Calculated properties

RbAlBr4 (P21/c); DFT-PBEsol; average nearest-neighbor distance at the 4-coordinate Al site: 2.470 Å
AlGeSiO6 (P2); DFT (LDA); average nearest-neighbor distance at the 4-coordinate Al site: 1.724 Å
ScAl3N4 (Pm); DFT-r2SCAN; average nearest-neighbor distance at the 4-coordinate Al site: 1.911 Å
ordered Al0.875Ga0.125As (Pm); DFT (LDA); average nearest-neighbor distance at the 4-coordinate Al site: 2.443 Å
ordered Sc0.25Al0.25Ga0.5N (Pm); DFT-PBEsol; average nearest-neighbor distance at the 4-coordinate Al site: 1.924 Å
InAl2BN4 (Cm); DFT-PBE; average nearest-neighbor distance at the 4-coordinate Al site: 1.918 Å
Al3Ga3P2As4 (Cm); DFT-PBEsol; average nearest-neighbor distance at the 4-coordinate Al site: 2.425 Å
ordered AlAs0.5P0.5 (P21/m); DFT-PBE; average nearest-neighbor distance at the 4-coordinate Al site: 2.492 Å
Al2GaN3 (Cm); DFT-PBEsol; average nearest-neighbor distance at the 4-coordinate Al site: 1.898 Å
ordered AlP0.2As0.4Sb0.4 (Cm); DFT-PBE; average nearest-neighbor distance at the 4-coordinate Al site: 2.551 Å
CdAlS2Cl (P2/m); DFT (LDA); average nearest-neighbor distance at the 4-coordinate Al site: 2.300 Å
ordered CuAlS0.5Se1.5 (C2); DFT-PBE; average nearest-neighbor distance at the 4-coordinate Al site: 2.395 Å
In5AlSbPAs4 (Pm); DFT-PBE; average nearest-neighbor distance at the 4-coordinate Al site: 2.520 Å
Al2S3 (Cc); DFT-PBE; average nearest-neighbor distance at the 4-coordinate Al site: 2.284 Å
ordered In0.75Al0.25P0.5As0.5 (Cm); DFT-PBE; average nearest-neighbor distance at the 4-coordinate Al site: 2.454 Å
In5AlN6 (Cm); DFT-PBE; average nearest-neighbor distance at the 4-coordinate Al site: 1.972 Å
ordered In0.2Al0.8Sb (Cm); DFT-r2SCAN; average nearest-neighbor distance at the 4-coordinate Al site: 2.683 Å
ordered In0.75Al0.25As (Cm); DFT-PBEsol; average nearest-neighbor distance at the 4-coordinate Al site: 2.488 Å
NbAlBi (Cc); DFT-PBE; average nearest-neighbor distance at the 4-coordinate Al site: 2.881 Å
Al3PAsSb (Cm); DFT-PBEsol; average nearest-neighbor distance at the 4-coordinate Al site: 2.498 Å